When a shorted capacitor of wurtzite Al0.67Sc0.33N (0001) on Al(111) and under Ru(0001) (8 cation planes thick, ordered alloy with zigzag chains of the rarer cation, fcc Al and hcp Ru strained to fit the film, abrupt single-domain model, polarized toward the top interface, at the interface that the polarization points away from) is calculated with r2SCAN+rVV10 (remark: not checked against measurements; an electrode reconstructed), the surface density of contacts between the film's N and the electrode's Al is 10.9 per nm², the minimum d(N–Al) across the interface (film N, electrode Al) is 1.92 Å, the avg. contact length, film N to electrode Al is 1.94 Å, the surface density of contacts between the film's Sc and the electrode's Al is 14.5 per nm², the minimum d(Sc–Al) across the interface (film Sc, electrode Al) is 2.97 Å and the avg. contact length, film Sc to electrode Al is 3.26 Å.